{"compound": "monoclinic La3 Sn4 Sr2", "space_group": "P2₁/c", "method": "r2SCAN meta-GGA", "states at Fermi level with spin-orbit coupling [per eV per atom]": 0.35}
{"compound": "Pd5Pt2Cu4", "space_group": "C2/m", "method": "r2SCAN meta-GGA", "states at Fermi level with spin-orbit coupling [per eV per atom]": 0.97}
{"compound": "orthorhombic Y1 Zr5", "space_group": "Amm2", "method": "r2SCAN meta-GGA", "reflectance (450 nm) [%]": 61, "reflectance (550 nm) [%]": 62, "reflectance (633 nm) [%]": 61, "reflectance (650 nm) [%]": 61}
{"compound": "tetragonal Ca2 Cl7 Cs1 Rb2", "space_group": "I4/mmm", "method": "r²SCAN+rVV10", "electron density of states mass [m_e]": 0.48, "effective density of conduction states at 300 K [per cm³]": 8.2e+18, "distance to the next conduction band [eV]": 0.18, "hole mass [m_e]": 5.1, "hole density of states mass [m_e]": 5.8, "effective density of valence states at 300 K [per cm³]": 3.5e+20}
{"compound": "orthorhombic Mg7 Y2", "space_group": "Cmcm", "method": "r2SCAN meta-GGA", "width of hyperbolic range [eV]": 0.00, "mean interband ε2 from 800 to 2500 nm": 55}
{"compound": "monoclinic K3 S6 Tm1 Y2", "space_group": "C2/m", "method": "r²SCAN+rVV10 shifted to the HSE06 gap", "refractive index at 589 nm (perpendicular to the ab plane)": 2.16, "refractive index at 589 nm (along b)": 2.28, "refractive index at 589 nm (along a)": 2.28}
{"compound": "rhombohedral Ir2 Pd1 Sc4", "space_group": "R3̄m", "method": "r2SCAN meta-GGA", "interband ε2 (0.5 eV)": 28, "interband ε2 (0.75 eV)": 22, "interband ε2 (1 eV)": 26, "interband ε2 (1.25 eV)": 20, "interband ε2 (1.5 eV)": 24, "interband ε2 (2 eV)": 19}
{"compound": "monoclinic Bi1 Cu1 Se3 Sn1", "space_group": "P2₁/m", "method": "r²SCAN shifted to the HSE06 gap + spin-orbit coupling", "refractive index at 589 nm (nearly perpendicular to the bc plane)": 4.22, "refractive index at 589 nm (along b)": 4.70, "refractive index at 589 nm (at 7° from c)": 4.43}